Task: estimate the PET-OMAD-S (machine-learned potential) result for Ba2CaNb3O9 (Cmmm) (+2% uniaxial strain along [100]).
Answer: E_strained − E_unstrained 2.987 meV per atom and uniaxial stress (tension positive) 3.675 GPa

Task: estimate the SevenNet-l3i5 (machine-learned potential) result for MoLiN2 (R3m) (+1% biaxial strain in the (10-10) plane).
Answer: E_strained − E_unstrained -1.275 meV per atom and average in-plane normal stress (+ tensile, − compressive) 0.383 GPa

Q: What does PBE give for In3PAsSb (Cm) (+2.4% biaxial strain in the (100) plane)?
A: The E_strained − E_unstrained is 10.16 meV per atom and the average in-plane normal stress (+ tensile, − compressive) is 2.083 GPa.

Q: What does GFN1-xTB (tight binding) give for In4AsN3 (P-43m) (+2.25% uniaxial strain along [111], other dimensions held)?
A: The E_strained − E_unstrained is 2.829 meV per atom and the uniaxial stress (tension positive) is 2.088 GPa.

Task: estimate the Stillinger-Weber (force field) result for HgCdS2 (P3m1) (-1.2% biaxial strain in the (10-10) plane).
Answer: E_strained − E_unstrained 2.758 meV per atom and average in-plane normal stress (+ tensile, − compressive) -1.489 GPa

Q: What does LDA give for Sn2TiSSe5 (P3m1) (+3% uniaxial strain along [11-20])?
A: The E_strained − E_unstrained is 6.388 meV per atom and the uniaxial stress (tension positive) is 2.963 GPa.

Q: What does rigid-ion Morse (force field) give for Al2GeSiO7 (Cm) (-1.5% biaxial strain in the (001) plane)?
A: The E_strained − E_unstrained is 5.350 meV per atom and the average in-plane normal stress (+ tensile, − compressive) is -5.689 GPa.

Q: What does PET-OMAD-S (machine-learned potential) give for Ga4SbAs2P (P-42m) (+3% biaxial strain in the (001) plane)?
A: The E_strained − E_unstrained is 11.70 meV per atom and the average in-plane normal stress (+ tensile, − compressive) is 2.555 GPa.

Q: What does PBE+D3 give for CdI2-type tin diselenide (+1.5% uniaxial strain along [11-20])?
A: The E_strained − E_unstrained is 1.584 meV per atom and the uniaxial stress (tension positive) is 1.242 GPa.

Task: estimate the PBEsol result for NbTi3O8 (P2/m) (-1% biaxial strain in the (010) plane).
Answer: E_strained − E_unstrained 2.981 meV per atom and average in-plane normal stress (+ tensile, − compressive) -3.835 GPa

Q: What does PET-OMAD-S (machine-learned potential) give for CoTiSi (Pnma) (+3.6% shear strain between [100] and [010])?
A: The E_strained − E_unstrained is 6.567 meV per atom and the stress in shear is 4.614 GPa.

Task: estimate the GFN1-xTB (tight binding) result for NiCo2Si6 (I4/mmm) (+2% uniaxial strain along [110], other dimensions held).
Answer: E_strained − E_unstrained 2.617 meV per atom and uniaxial stress (tension positive) 2.867 GPa

Q: What does PBE give for alpha-cristobalite SiO2 (P41212) (-1% uniaxial strain along [110])?
A: The E_strained − E_unstrained is 0.456 meV per atom and the uniaxial stress (tension positive) is -0.568 GPa.

Q: What does PET-MAD-S 1.6 (machine-learned potential) give for Hg3K2Ge2S8 (C2) (+1.12% shear strain between [001] and [010])?
A: The E_strained − E_unstrained is 0.087 meV per atom and the stress in shear is 0.108 GPa.

Task: estimate the LDA result for AlBNAs (R3m) (-2.25% biaxial strain in the (10-10) plane).
Answer: E_strained − E_unstrained 15.21 meV per atom and average in-plane normal stress (+ tensile, − compressive) -9.222 GPa

Task: estimate the PBEsol result for ScYAl2N4 (P2/m) (-4.5% biaxial strain in the (010) plane, other dimensions held).
Answer: E_strained − E_unstrained 80.12 meV per atom and average in-plane normal stress (+ tensile, − compressive) -29.68 GPa